With r²SCAN, we obtain for K2Fe2Si2O7(O2) (space group P-1) a calculated E_g of 2.35 eV.
Calculations on YRhHgZn3 (space group R3m) with r²SCAN yield an E_f of -0.49 eV atom⁻¹.
With r²SCAN, we obtain for Mo2FeBe2 (space group P4/mbm) an elastic shear modulus of 151 GPa and a Young's modulus E of 365 GPa.
With r2SCAN+rVV10, we obtain for Cu4AuPO4 (space group P-1) an E_f of -1.09 eV atom⁻¹.